## MgAs₂O₆ (P3̄1m)
r2SCAN+U results
bulk elastic modulus: 152 GPa

## MgInZrN₃ (Pm)
DFT (r2SCAN) results
V/N: 12.8 A^3/atom

## Ag₃CoF₆ (R3̄m)
DFT (r2SCAN) results
density ρ: 6.03 g/cm3
atomization energy per atom: 3.45 eV atom⁻¹

## Pt₃S₂ (Pnnm)
DFT (PBEsol) results
magnetization M: 0.00 μB/atom